Computed values

When SrMg5Te5Se (#8) is calculated with WC (remark: doubtful: it includes the strain energy of another functional's geometry), the alloy formation enthalpy from the C2/m parent compounds SrMg5Te6 and SrMg5Se6 is 11.31 meV atom⁻¹.